Computed values

Zn4Hg4S4TeSe3 in P3m1 | HSE06 (remark: doubtful: it includes the strain energy of another functional's geometry) | ZnHgSSe–ZnHgSTe mixing energy (P3m1 endmembers as reference): 1.400 meV per atom